First-principles data

[PBEsol] MgHf4N5 [Immm] (remark: doubtful: two programs disagree under PBEsol): formation energy per atom = -1.77 eV/atom
[r2SCAN] NaIBr₆ [#2]: formation energy per atom = -0.64 eV/atom
[MACE-MPA-0 (machine-learned potential)] CuZnRh₂Ti₂ [#12]: formation energy per atom = -0.52 eV/atom
[r2SCAN] CrMoRu₂N₄ [#187]: formation energy per atom = 0.03 eV/atom
[MACE-MPA-0 (machine-learned potential)] Ta₂La₃Y₃O₁₄ [#5]: formation energy per atom = -3.56 eV/atom
[HSE06] Zn₃MgEu₄Ge₄ [#44] (remark: doubtful: it includes the strain energy of another functional's geometry): formation energy per atom = -0.52 eV/atom
[RPA@r2SCAN] MgGaCuPt [#216]: formation energy per atom = -0.50 eV/atom
[PBEsol] MgK2SiTeSe3 [Cm]: formation energy per atom = -0.93 eV/atom